First-principles data

ThSb<sub>2</sub> (P4/nmm), +0.75% biaxial strain in the (110) plane / DFT-PBEsol / calculated VBM–CBM gap: 0.0 eV
ordered PtGe<sub>0.25</sub>Si<sub>0.75</sub> (Pm), +1% uniaxial strain along [010] / DFT-PBE / cell length a: 5.691 Å / b-axis length: 3.685 Å / c-axis length: 6.026 Å / theoretical density: 12.32 g/cm3 / mean nearest-neighbour (NN) spacing: 2.445 Å / min. Pt–1NN distance: 2.416 Å
ordered Ge<sub>0.75</sub>Si<sub>0.25</sub> (P6<sub>3</sub>mc), -1.6% biaxial strain in the (0001) plane / Tersoff (force field) (remark: without LO-TO splitting) / top zone-centre optical mode: 444 cm-1
Zn<sub>2</sub>Sc<sub>2</sub>S<sub>5</sub> (P-3m1) / DFT-HSE06 / calculated lowest direct bandgap: 2.773 eV
Hf2Zr3O10 (R-3m), at 10 GPa / DFT-PBE / calculated lowest direct bandgap: 3.825 eV
VCr<sub>3</sub>F<sub>12</sub> (I4/mmm) / DFT-r2SCAN / largest local spin magnetic moment μ<sub>spin</sub>: 2.830 μ_B
Tl2Te5 (I4/m) / DFT-PBE (remark: doubtful) / ε(0): 35
PbAs<sub>2</sub>Sb<sub>2</sub>O<sub>9</sub> (I4/mmm), at 5 GPa / DFT-PBE / volume: 15 A^3/atom
NbMo<sub>2</sub>Si<sub>6</sub> (C2/m) / PET-MAD-S 1.6 (machine-learned potential) / frequency of the lowest Γ-point optical mode (negative values denote imaginary frequencies): 167.1 cm-1
ordered PbS<sub>0.25</sub>Se<sub>0.5</sub>Te<sub>0.25</sub> (R3m), +1% biaxial strain in the (0001) plane / LAK / CBM effective mass: 0.18 mₑ
NiAs-type SnCu / PET-OMat-S (machine-learned potential) / frequency of the lowest Γ-point optical mode (negative values denote imaginary frequencies): 100.7 cm-1
NbRh3 (Pm-3m) / DFT-PBE / C44: 183.2 GPa / ν<sub>VRH</sub>: 0.252 / v<sub>L</sub> (polycrystal): 6.369 km s⁻¹ / aggregate shear-wave velocity V<sub>S</sub>: 3.668 km s⁻¹ / Debye temperature from elastic constants: 492.6 K